{"compound": "Cu3Zn13", "space_group": "Amm2", "method": "r²SCAN", "CIE L*": 86, "CIELAB a*": -1, "color parameter b*": -5, "CIE 1976 a,b chroma": 5}
{"compound": "CaGeNi2Si", "space_group": "I4mm", "method": "r²SCAN", "CIE L*": 70, "CIELAB a*": 5, "color parameter b*": 2, "CIE 1976 a,b chroma": 5}
{"compound": "LaZnGeF", "space_group": "P4/nmm", "method": "r²SCAN", "CIE L*": 75, "CIELAB a*": -2, "color parameter b*": 0.00, "CIE 1976 a,b chroma": 2}
{"compound": "Hf2ZrAs", "space_group": "Cmcm", "method": "r²SCAN", "CIE L*": 77, "CIELAB a*": 1, "color parameter b*": 5, "CIE 1976 a,b chroma": 5}
{"compound": "Ni2YZn", "space_group": "P63/mmc", "method": "r²SCAN", "CIE L*": 81, "CIELAB a*": -3, "color parameter b*": 4, "CIE 1976 a,b chroma": 5}
{"compound": "Ga5Y", "space_group": "Cmmm", "method": "r²SCAN", "CIE L*": 91, "CIELAB a*": 0.00, "color parameter b*": 2, "CIE 1976 a,b chroma": 2}
{"compound": "AuCa2Cu3Ge4", "space_group": "P-4m2", "method": "r²SCAN", "CIE L*": 80, "CIELAB a*": 5, "color parameter b*": 24, "CIE 1976 a,b chroma": 25}
{"compound": "C2LaMn2", "space_group": "Fddd", "method": "r²SCAN", "CIE L*": 74, "CIELAB a*": 0.00, "color parameter b*": 3, "CIE 1976 a,b chroma": 3}
{"compound": "Co3Mn4Rh", "space_group": "I4/mmm", "method": "r²SCAN", "CIE L*": 76, "CIELAB a*": -2, "color parameter b*": -6, "CIE 1976 a,b chroma": 7}
{"compound": "B4CrV3", "space_group": "Pmm2", "method": "r²SCAN", "CIE L*": 77, "CIELAB a*": 4, "color parameter b*": 5, "CIE 1976 a,b chroma": 6}
{"compound": "rock-salt neptunium antimonide", "method": "r2SCAN+rVV10", "CIE L*": 68, "CIELAB a*": 1, "color parameter b*": 1, "CIE 1976 a,b chroma": 1}
{"compound": "AuCu2Ga", "space_group": "I-4m2", "method": "r²SCAN", "CIE L*": 85, "CIELAB a*": 5, "color parameter b*": 11, "CIE 1976 a,b chroma": 12}
{"compound": "BaInMg2Rh", "space_group": "P4/mmm", "method": "r²SCAN", "CIE L*": 72, "CIELAB a*": -2, "color parameter b*": -5, "CIE 1976 a,b chroma": 5}
{"compound": "half-Heusler AuBiCa", "method": "r2SCAN+rVV10", "CIE L*": 75, "CIELAB a*": 2, "color parameter b*": -4, "CIE 1976 a,b chroma": 5}
{"compound": "PdRuScZr", "space_group": "F-43m", "method": "r²SCAN", "CIE L*": 74, "CIELAB a*": 0.00, "color parameter b*": 4, "CIE 1976 a,b chroma": 4}
{"compound": "InMg2Pd5", "space_group": "Pbam", "method": "r²SCAN", "CIE L*": 83, "CIELAB a*": 1, "color parameter b*": 3, "CIE 1976 a,b chroma": 3}
{"compound": "O3SrTa", "space_group": "Pnma", "method": "r²SCAN", "CIE L*": 62, "CIELAB a*": 43, "color parameter b*": 51, "CIE 1976 a,b chroma": 67}
{"compound": "Ag5Ga7Y", "space_group": "Imm2", "method": "r²SCAN", "CIE L*": 86, "CIELAB a*": 1, "color parameter b*": 1, "CIE 1976 a,b chroma": 2}
{"compound": "Sc2IrPt", "space_group": "Fm-3m", "method": "r²SCAN", "CIE L*": 75, "CIELAB a*": 9, "color parameter b*": 31, "CIE 1976 a,b chroma": 32}
{"compound": "LiOSc2Sn", "space_group": "P4/mmm", "method": "r²SCAN", "CIE L*": 69, "CIELAB a*": 2, "color parameter b*": -1, "CIE 1976 a,b chroma": 2}
{"compound": "AsSb2Se", "space_group": "Cm", "method": "r2SCAN+rVV10", "CIE L*": 82, "CIELAB a*": -1, "color parameter b*": 0.00, "CIE 1976 a,b chroma": 1}
{"compound": "Ag8Ga4Mg", "space_group": "C2/m", "method": "r²SCAN", "CIE L*": 88, "CIELAB a*": 0.00, "color parameter b*": 4, "CIE 1976 a,b chroma": 4}
{"compound": "InWZr2", "space_group": "P4/mmm", "method": "r²SCAN", "CIE L*": 76, "CIELAB a*": 2, "color parameter b*": -2, "CIE 1976 a,b chroma": 3}
{"compound": "Mg2PtSn2", "space_group": "P-1", "method": "r²SCAN", "CIE L*": 77, "CIELAB a*": 1, "color parameter b*": -2, "CIE 1976 a,b chroma": 2}